Computed values

CdCu$_{2}$O$_{3}$ (P3m1); GGA-PBE; volumetric mass density 5.990 g/cc; ⟨d$_{NN}$⟩ 2.010 angstrom; lattice constant a 3.341 angstrom; lattice parameter c 8.244 angstrom; average distance from the Cu site to its 4 nearest neighbors 1.997 angstrom
Al$_{3}$Cu$_{5}$ (P2/m); GGA-PBE; volumetric mass density 6.420 g/cc; ⟨d$_{NN}$⟩ 2.567 angstrom; lattice constant a 3.859 angstrom; lattice constant b 3.452 angstrom; lattice parameter c 7.742 angstrom; ∠(a, c) of the conventional cell 90.29 degrees
KLaHfNbO6 (F-43m); GGA-PBEsol; volumetric mass density 6.816 g/cc; ⟨d$_{NN}$⟩ 2.172 angstrom; lattice constant a 8.100 angstrom; average distance from the Nb site to its 6 nearest neighbors 1.990 angstrom
B$_{4}$Si (R-3m); r²SCAN; volumetric mass density 2.548 g/cc; ⟨d$_{NN}$⟩ 1.840 angstrom; lattice constant a 6.217 angstrom; lattice parameter c 12.50 angstrom; mean distance between the Si site and its first-shell neighbors 2.074 angstrom; vs experimental value: density = 2.46 g/cm³ (X-ray), a = 6.33, c = 12.736 Å
Al$_{4}$PrY (F-43m), +2% (001) biaxial strain; GGA-PBE; volumetric mass density 4.333 g/cc; ⟨d$_{NN}$⟩ 2.978 angstrom; shortest bond length from Al to its first coordination sphere 2.825 angstrom; longest center-to-vertex distance in the Al coordination polyhedron 2.881 angstrom; (001) out-of-plane strain -0.844 %
L12 Pd$_{3}$Y (Pm-3m); GGA-PBEsol; volumetric mass density 10.13 g/cc; ⟨d$_{NN}$⟩ 2.871 angstrom; lattice constant a 4.060 angstrom; average distance from the Pd site to its 12 nearest neighbors 2.871 angstrom; vs experimental value: a = 4.076 Å (ordered Cu3Au type)
Ag$_{2}$AlSn (P-6m2); GGA-PBEsol; volumetric mass density 7.378 g/cc; lattice constant a 4.122 angstrom; average distance from the Ag site to its 8 nearest neighbors 2.755 angstrom
rock-salt FeO, initial space group R-3m; GGA-PBE; volumetric mass density 5.962 g/cc; ⟨d$_{NN}$⟩ 2.155 angstrom; lattice constant a 4.310 angstrom; min. NN distance for Fe 2.155 angstrom; vs experimental value: density = 5.745 g/cm³ (wüstite, actual composition about Fe0.95O), a = 4.293 Å (wustite)